Calculated properties

amorphous InGaZnO4 of low density (4.75 g/cm³), O atom (bonded to 2 In and 2 Zn; 2.46 Å from the defect) at an O vacancy holding two H (charge 0; as two H on metals; the missing O was bonded to 1 In and 3 Zn; nearest metals Zn at 1.9 Å, In at 2.0 Å, Zn at 2.1 Å, Zn at 2.9 Å and Zn at 3.1 Å) by LAK on r2SCAN geometries (remark: such values missed their lab check; a learned potential made the glass) → ¹⁷O quadrupole coupling constant (C_Q) -2.10 MHz